DFT results

Ba2LiAgP2 (C2/m)
functional: AM05
remark: doubtful: it includes the strain energy of another functional's geometry
energy of mixing from BaAgP and BaLiP in the P63/mmc structure: -0.328 meV/atom